First-principles data

Q: What does r2SCAN give for 6H-rubidium magnesium fluoride?
A: The enthalpy of formation is -3.5 eV per atom.

Task: estimate the r²SCAN+rVV10 result for AgBr6InTl2 (P21/c).
Answer: enthalpy of formation -0.9 eV per atom